Computed values

Formula  Space group  Method  Remark  Density of electronic states g(E) within roughly 0.4 eV on either side of the Fermi level [states/eV per atom]
SSeTa  P3m1  DFT (PBEsol)  doubtful  0.638